Computed values

According to DFT-r2SCAN, rhombohedral Ti5Ga2C3 (R-3m, #166) has a volume per atom of 12.9 A^3/atom.
According to r2SCAN+D4, Sb2Te (C2/c) has a volume per atom of 31.9 A^3/atom.
At the DFT-r2SCAN level, monoclinic LaTaON2 (C2, #5) shows a volume per atom of 13.3 A^3/atom.
According to DFT-r2SCAN, trigonal Zr3Nb6Ge2C7 (P-3m1, #164) has a volume per atom of 13.2 A^3/atom.
At the DFT-r2SCAN level, orthorhombic RbIrSn2 (Cmcm, #63) shows a volume per atom of 28.8 A^3/atom.
According to DFT-r2SCAN, Mo3Zn2C (P4132) has a volume per atom of 13.2 A^3/atom.
According to r2SCAN+rVV10, orthorhombic CsRb2K2F5 (Immm, #71) has a volume per atom of 21.4 A^3/atom.
According to r2SCAN+rVV10, hexagonal La3MoO6(BO3) (P63, #173) has a volume per atom of 13.0 A^3/atom.
At the DFT-r2SCAN level, MgHfZr (P4/nmm) shows a volume per atom of 22.6 A^3/atom.
According to DFT-r2SCAN, tetragonal CsMg4SnSb2 (P4/mmm, #123) has a volume per atom of 32.0 A^3/atom.
At the DFT-r2SCAN level, tetragonal BaPd2Cd4 (P42/mnm, #136) shows a volume per atom of 22.7 A^3/atom.
According to DFT-HSE06, anti-K2NiF4-type Ba4Bi2O has a volume per atom of 37.4 A^3/atom.